First-principles data

Ti at the Σ11 (332) symmetric tilt boundary about [11̄0] in fcc Cu, dopant on Cu site, 0.83 dopant atoms/nm² by PBEsol + Landauer transport (remark: the same calculation in r2SCAN missed its lab check on pure metals' clean boundaries; may not be converged) => additional specific resistance due to the solute 0.103 fΩ m², RA product 0.284 fΩ m², average electron reflection coefficient 24.2 %, Landauer conductance divided by cross-sectional area 0.8505 ×10¹⁵ S/m²
P at the Σ9 (114)[1-10] symmetric tilt grain boundary in bcc W, interstitial, 4.69 solute atoms per nm² by PBEsol+SOC + Landauer transport (remark: the same calculation in r2SCAN missed its lab check on pure metals' clean boundaries; the solute changed the boundary's structure; may not be converged) => additional specific resistance due to the solute 0.41 fΩ m², RA product 2.00 fΩ m², average electron reflection coefficient 61.8 %, Landauer conductance divided by cross-sectional area 0.3083 ×10¹⁵ S/m²
Ni guest atoms at the symmetric (112̄4)[11̄00] tilt boundary of hcp Ru, dopant on Ru site, 1.55 dopant atoms/nm² by PBEsol + Landauer transport (remark: the same calculation in r2SCAN missed its lab check on pure metals' clean boundaries; may not be converged) => additional specific resistance due to the solute -0.001 fΩ m², RA product 0.740 fΩ m², average electron reflection coefficient 56.5 %, Landauer conductance divided by cross-sectional area 0.7631 ×10¹⁵ S/m²
manganese substituted for silicon at the (111) twin boundary in MnP-structured NiSi, solute coverage of 0.88 nm⁻² by LDA + Landauer transport (remark: the same calculation in r2SCAN missed its lab check on pure metals' clean boundaries; the solute hardly binds there; the solute's site lies off the boundary plane; what a magnetic solute adds depends strongly on the functional; may not be converged) => additional specific resistance due to the solute 0.060 fΩ m², RA product 1.50 fΩ m², average electron reflection coefficient 48.4 %, Landauer conductance divided by cross-sectional area 0.3220 ×10¹⁵ S/m²
Mo at the Σ9 (221)[1-10] symmetric tilt grain boundary in fcc Rh, substituting for Rh, 4.62 solute atoms per nm² by PBEsol + Landauer transport (remark: the same calculation in r2SCAN missed its lab check on pure metals' clean boundaries; may not be converged) => additional specific resistance due to the solute 0.199 fΩ m², RA product 0.607 fΩ m², average electron reflection coefficient 57.6 %, Landauer conductance divided by cross-sectional area 0.9501 ×10¹⁵ S/m²
H-decorated Σ5 (210)[001] symmetric tilt GB in face-centred cubic Al, interstitial, 5.61 solute atoms/nm² by PBEsol + Landauer transport (remark: the same calculation in r2SCAN missed its lab check on pure metals' clean boundaries; the solute changed the boundary's structure; may not be converged) => additional specific resistance due to the solute 0.103 fΩ m², RA product 0.489 fΩ m², average electron reflection coefficient 42.2 %, Landauer conductance divided by cross-sectional area 0.8631 ×10¹⁵ S/m²
RuAl bicrystal (CsCl structure type) with Al atoms replaced by Co at its Σ9 (221)[11̄0] symmetric tilt boundary, solute coverage of 3.75 nm⁻² by LDA + Landauer transport (remark: the same calculation in r2SCAN missed its lab check on pure metals' clean boundaries; what a magnetic solute adds depends strongly on the functional; may not be converged) => additional specific resistance due to the solute 0.358 fΩ m², RA product 1.17 fΩ m², average electron reflection coefficient 61.8 %, Landauer conductance divided by cross-sectional area 0.5268 ×10¹⁵ S/m²
interstitial F at the Σ5 (310)[001] symmetric tilt grain boundary in θ-CuAl2, solute coverage of 2.2 nm⁻² by r2SCAN + Landauer transport (remark: this method missed its lab check on pure metals' clean boundaries; may include another fault beside the boundary; may not be converged) => additional specific resistance due to the solute 0.235 fΩ m², RA product 0.737 fΩ m², average electron reflection coefficient 40.5 %, Landauer conductance divided by cross-sectional area 0.5497 ×10¹⁵ S/m²
CsCl-type NiAl Σ3 (111)[11̄0] symmetric tilt boundary with Co replacing Ni, solute coverage of 7.04 nm⁻² by PBEsol + Landauer transport (remark: the same calculation in r2SCAN missed its lab check on pure metals' clean boundaries; what a magnetic solute adds depends strongly on the functional; the functionals differ on the solute's moment; may not be converged; its magnetic state is unsure) => additional specific resistance due to the solute 0.243 fΩ m², RA product 0.922 fΩ m², average electron reflection coefficient 50.0 %, Landauer conductance divided by cross-sectional area 0.5420 ×10¹⁵ S/m²
O in fcc Ir (at the Σ5 (001) twist GB), dopant on Ir site, 1.35 dopant atoms/nm² by PBEsol+SOC + Landauer transport (remark: the same calculation in r2SCAN missed its lab check on pure metals' clean boundaries; may not be converged) => additional specific resistance due to the solute 0.069 fΩ m², RA product 0.681 fΩ m², average electron reflection coefficient 56.7 %, Landauer conductance divided by cross-sectional area 0.8325 ×10¹⁵ S/m²
Mn on the Al site at the Σ11 (113)[11̄0] symmetric tilt GB in L1_2 Al₃Sc, solute coverage of 0.9 nm⁻² by r2SCAN + Landauer transport (remark: this method missed its lab check on pure metals' clean boundaries; what a magnetic solute adds depends strongly on the functional; may not be converged) => additional specific resistance due to the solute -0.12 fΩ m², RA product 1.61 fΩ m², average electron reflection coefficient 48.0 %, Landauer conductance divided by cross-sectional area 0.2974 ×10¹⁵ S/m²
Ni at the Σ9 symmetric tilt GB in bcc Mo with boundary plane (221) and tilt axis [11̄0], dopant on Mo site, 1.12 dopant atoms/nm² by LAK + Landauer transport (remark: the same calculation in r2SCAN missed its lab check on pure metals' clean boundaries; may not be converged) => additional specific resistance due to the solute -0.056 fΩ m², RA product 0.889 fΩ m², average electron reflection coefficient 50.6 %, Landauer conductance divided by cross-sectional area 0.5691 ×10¹⁵ S/m²